Simulation summary

* triclinic C9H6N6 in P-1, no. 2: r2SCAN+rVV10 shifted to the HSE06 gap long-wavelength limit of the optical refractive index n∞ 1.87, ion-clamped dielectric constant 3.48, refractive index at a wavelength of 589 nm 1.93, long-wavelength birefringence 0.521, Δn at 589 nm 0.587, reciprocal dispersive power 19
* Hg2GeSe4 in I-4: r2SCAN+rVV10 shifted to the HSE06 gap long-wavelength limit of the optical refractive index n∞ 3.00, ion-clamped dielectric constant 9.01, refractive index at a wavelength of 589 nm 3.39, long-wavelength birefringence 0.085, Δn at 589 nm 0.112, direct optical absorption onset E_onset at 1 μm⁻¹ 1.29 eV
* monoclinic Na2HfGeSe4 in P2/m, no. 10: r2SCAN shifted to the HSE06 gap long-wavelength limit of the optical refractive index n∞ 2.96, ion-clamped dielectric constant 8.75, refractive index at a wavelength of 589 nm 3.86, long-wavelength birefringence 0.646, Δn at 589 nm 1.697, direct optical absorption onset E_onset at 1 μm⁻¹ 1.96 eV
* cubic francium bismuth copper bromide (Fr2BiCuBr6) in Fm-3m, no. 225: r2SCAN shifted to the HSE06 gap+SOC long-wavelength limit of the optical refractive index n∞ 2.40, ion-clamped dielectric constant 5.78, refractive index at a wavelength of 589 nm 3.04, direct optical absorption onset E_onset at 1 μm⁻¹ 2.19 eV, theoretical optical absorption onset relative to Eg 0.70 eV, direct optical absorption onset E_onset at 10 μm⁻¹ 2.40 eV